We ran r²SCAN+rVV10 on monoclinic Pd₂SeS₃ (P2₁) and found that its electronic DOS in a window of about ±0.4 eV centered on the Fermi energy is 0.127 states/eV per atom.
We ran PBEsol on Mn3NbCd8 (P3m1) (at 10 GPa) and found that its electronic DOS in a window of about ±0.4 eV centered on the Fermi energy is 0.579 states/eV per atom, its spin polarisation in the vicinity of the Fermi level is -31.70 % and its largest local magnetic moment (spin contribution) is 3.666 μB.
When Ge2BiO3 (C2/m) is calculated with revTPSS, the electronic DOS in a window of about ±0.4 eV centered on the Fermi energy is 0.192 states/eV per atom.
When monoclinic BaGd₂Se₃ (C2/m) is calculated with PBEsol, the electronic DOS in a window of about ±0.4 eV centered on the Fermi energy is 1.714 states/eV per atom, the VRH shear modulus G is 36.50 GPa, the Young's modulus (Voigt–Reuss–Hill average) is 91.69 GPa, the largest local magnetic moment (spin contribution) is 6.894 μB, the polycrystalline Poisson's ratio ν (Hill average) is 0.256 and the longitudinal sound speed in the polycrystalline material is 3.961 km/s.
We ran r²SCAN+D3(BJ) on triclinic Mo₂Se₃Te (P1̄) (P-1 order with 46% unlike pairs) and found that its electronic DOS in a window of about ±0.4 eV centered on the Fermi energy is 0.263 states/eV per atom and its energy difference ΔE with respect to the Pm ordered configuration is 38.23 meV/atom.
When trigonal Zr₇W₆O₃₀ (P3) is calculated with vdW-DF3-opt1, the electronic DOS in a window of about ±0.4 eV centered on the Fermi energy is 0.213 states/eV per atom.
We ran PBEsol on monoclinic Mg₄NiPtS₈ (C2/m) (remark: doubtful: the average over energy may be far from the value at the Fermi level itself, and can even change the other way) and found that its electronic DOS in a window of about ±0.4 eV centered on the Fermi energy is 0.360 states/eV per atom.
We ran rev-vdW-DF2 on trigonal Sb₃Ga₃N₅As (P3m1) (+0.5% biaxial strain in the (0001) plane) and found that its electronic DOS in a window of about ±0.4 eV centered on the Fermi energy is 0.256 states/eV per atom, its energy difference ΔE with respect to the unstrained lattice is 0.540 meV/atom and its average in-plane normal stress (+ tensile, − compressive) is 1.066 GPa.
When AlB5N3Sb3 (Amm2) is calculated with rev-vdW-DF2 (remark: doubtful), the electronic DOS in a window of about ±0.4 eV centered on the Fermi energy is 0.260 states/eV per atom.
We ran mBEEF on AuCu3-type PuAl₃ (+1.5% biaxial strain in the (001) plane) and found that its electronic DOS in a window of about ±0.4 eV centered on the Fermi energy is 0.994 states/eV per atom, its largest local magnetic moment (spin contribution) is 5.425 μB, its energy difference ΔE with respect to the unstrained lattice is 4.714 meV/atom and its average in-plane normal stress (+ tensile, − compressive) is 2.524 GPa.
We ran r2SCAN on monoclinic Pt₃Ni₅Ge₃Si₅ (Cm) (at 9 GPa) and found that its electronic DOS in a window of about ±0.4 eV centered on the Fermi energy is 0.282 states/eV per atom.
When hexagonal Nb₃HfSi₂Sn₂ (P6̄m2) is calculated with HSE06, the electronic DOS in a window of about ±0.4 eV centered on the Fermi energy is 0.383 states/eV per atom.
When monoclinic WSn₂PtS₈ (P2/m) is calculated with TPSS, the electronic DOS in a window of about ±0.4 eV centered on the Fermi energy is 0.235 states/eV per atom.
When triclinic MnPd₄ (P1̄) (+1% uniaxial strain along [010], other dimensions held) is calculated with PBEsol, the electronic DOS in a window of about ±0.4 eV centered on the Fermi energy is 1.094 states/eV per atom, the largest local magnetic moment (spin contribution) is 3.830 μB, the energy difference ΔE with respect to the unstrained lattice is 1.218 meV/atom and the uniaxial normal stress (compression negative) is 2.772 GPa.
We ran r2SCAN on La6CuAuAl6Si4 (P-62m) (+4.5% biaxial strain in the (0001) plane, other dimensions held) and found that its electronic DOS in a window of about ±0.4 eV centered on the Fermi energy is 0.457 states/eV per atom, its energy difference ΔE with respect to the unstrained lattice is 38.94 meV/atom and its average in-plane normal stress (+ tensile, − compressive) is 5.480 GPa.
When monoclinic TiFeB₂ (P2₁/c) is calculated with r2SCAN, the electronic DOS in a window of about ±0.4 eV centered on the Fermi energy is 0.420 states/eV per atom, the spin polarisation in the vicinity of the Fermi level is -1.40 % and the largest local magnetic moment (spin contribution) is 2.356 μB.
When Sn3Si3C8 (R3m) (at 6 GPa) is calculated with LAK, the electronic DOS in a window of about ±0.4 eV centered on the Fermi energy is 0.030 states/eV per atom.
We ran WC on monoclinic Ti₇C₂N₅ (C2/m) (at 12 GPa) and found that its electronic DOS in a window of about ±0.4 eV centered on the Fermi energy is 0.360 states/eV per atom.
When orthorhombic HfRhPb (Pnma) (+1.5% uniaxial strain along [100], other dimensions held) is calculated with r2SCAN, the electronic DOS in a window of about ±0.4 eV centered on the Fermi energy is 0.537 states/eV per atom, the energy difference ΔE with respect to the unstrained lattice is 1.537 meV/atom and the uniaxial normal stress (compression negative) is 1.634 GPa.
When In3Al3PSb5 (Pmm2) is calculated with LDA, the electronic DOS in a window of about ±0.4 eV centered on the Fermi energy is 0.402 states/eV per atom.
We ran PBEsol on monoclinic MnPd₁₀ (C2/m) and found that its electronic DOS in a window of about ±0.4 eV centered on the Fermi energy is 1.421 states/eV per atom, its spin polarisation in the vicinity of the Fermi level is 9.75 % and its largest local magnetic moment (spin contribution) is 3.791 μB.
We ran r2SCAN on orthorhombic LiCa₅Cd₅Sn (Imm2) and found that its electronic DOS in a window of about ±0.4 eV centered on the Fermi energy is 0.497 states/eV per atom.
We ran GFN1-xTB (tight binding) on NbMoSe4 (Pmma) and found that its electronic DOS in a window of about ±0.4 eV centered on the Fermi energy is 0.625 states/eV per atom, its largest normal-mode wavenumber at the simulation cell's Brillouin-zone center is 273.7 cm^-1 and its energy difference ΔE with respect to the Pmmn ordered configuration is -3.584 meV/atom.
We ran r2SCAN on NbW (P4/mmm) and found that its electronic DOS in a window of about ±0.4 eV centered on the Fermi energy is 0.699 states/eV per atom and its energy difference ΔE with respect to the Fd3̄m ordered configuration is 18.24 meV/atom.
When monoclinic Au₈AgSn₂ (C2/m) is calculated with r2SCAN, the electronic DOS in a window of about ±0.4 eV centered on the Fermi energy is 0.270 states/eV per atom.
When orthorhombic Mn₃Al₅ (Cmmm) is calculated with r2SCAN, the electronic DOS in a window of about ±0.4 eV centered on the Fermi energy is 0.370 states/eV per atom and the largest local magnetic moment (spin contribution) is 3.005 μB.
We ran HSE06 on tetragonal Ti₄CoCu₈Al₃ (P4/mmm) (at 4 GPa) (remark: doubtful: the cell isn't fully relaxed) and found that its electronic DOS in a window of about ±0.4 eV centered on the Fermi energy is 0.398 states/eV per atom, its spin polarisation in the vicinity of the Fermi level is 7.02 % and its largest local magnetic moment (spin contribution) is 2.320 μB.
We ran r2SCAN on rhombohedral Ga₈NAs₄Sb₃ (R3m) and found that its electronic DOS in a window of about ±0.4 eV centered on the Fermi energy is 0.072 states/eV per atom.
When triclinic Cu₃AgPb₂Te₆ (P1) (+1.5% uniaxial strain along [001]) is calculated with PBEsol, the electronic DOS in a window of about ±0.4 eV centered on the Fermi energy is 0.530 states/eV per atom, the energy difference ΔE with respect to the unstrained lattice is 0.815 meV/atom and the uniaxial normal stress (compression negative) is 0.537 GPa.
When trigonal SnSi₄C (P3m1) is calculated with rev-vdW-DF2, the electronic DOS in a window of about ±0.4 eV centered on the Fermi energy is 0.223 states/eV per atom.
We ran r2SCAN on B7N5P2 (R3m) (+0.75% biaxial strain in the (11-20) plane) and found that its electronic DOS in a window of about ±0.4 eV centered on the Fermi energy is 0.049 states/eV per atom, its energy difference ΔE with respect to the unstrained lattice is 1.580 meV/atom and its average in-plane normal stress (+ tensile, − compressive) is 5.104 GPa.
We ran LDA on rhombohedral As₁₀Te₃ (R3̄m) (at 3 GPa) and found that its electronic DOS in a window of about ±0.4 eV centered on the Fermi energy is 0.200 states/eV per atom.